Calculations on a P4O7Se(021) slab (space group P2_1/c) with r²SCAN+rVV10 yield an E_surf of 0.1 J/m².